P-for-Al substitution at the Σ5 (310)[001] symmetric tilt grain boundary in RuAl of CsCl type (most stable solute configuration, Γ = 1/0.84 atoms/nm²) was studied in DFT (r2SCAN), where its distance from the P solute to the nearest Ru atom equals 2.29 Å, its distance from the P solute to the nearest Al atom equals 2.80 Å, its net Bader charge of the P solute equals -0.31 e and its Voronoi volume V$_V$ of solute P equals 12.0 Å3.
P at the coincidence interface of Ru(0001) with Si-terminated 3C-SiC(111) (most stable site, one solute atom per 0.76 nm², matched at 4:3 surface cells, rotated by 30°, SiC strained by 1.4% and 1.4%) was studied in DFT (r2SCAN) (remark: an idealized interface, with no sites tried inside the SiC), where its distance from the P solute to the nearest Ru atom equals 2.47 Å, its distance from the P solute to the nearest C atom equals 3.18 Å, its distance from the P solute to the nearest Si atom equals 3.20 Å, its net Bader charge of the P solute equals -0.27 e, its atomic magnetic moment of the P solute, Hirshfeld partitioning equals 0.00 μ_B and its Voronoi volume V$_V$ of solute P equals 13.9 Å3.